Compound & Space group & System & Method & Result \\
\hline
cubic ordered Mg$_{0.25}$Cd$_{0.75}$S & P-43m, #215 & point defect In$_{Cd}$ & the study of a defect (r2SCAN+rVV10, against HSE06's band edges) & energy of formation of the defect with the Fermi energy at the gap centre, in the growth limit that favours it -0.49 eV \\
tetragonal Be$_4$CdTe$_5$ & I-4m2, #119 & point defect O$_{Te}$ & the study of a defect (r2SCAN+rVV10, against HSE06's band edges) & energy of formation of the defect with the Fermi energy at the gap centre, in the growth limit that favours it 2.24 eV; defect formation energy at mid-gap on the lowest-energy site under the most favorable growth conditions 2.24 eV \\
β-PbO & Pbcm & Ag on Pb's site & the study of a defect (r2SCAN+rVV10, against HSE06's band edges) & energy of formation of the defect with the Fermi energy at the gap centre, in the growth limit that favours it 1.25 eV \\
monoclinic CdPSbSn & Cc, #9 & point defect Ga$_{Sn}$ & the study of a defect (r2SCAN+rVV10, against HSE06's band edges) & energy of formation of the defect with the Fermi energy at the gap centre, in the growth limit that favours it 0.54 eV \\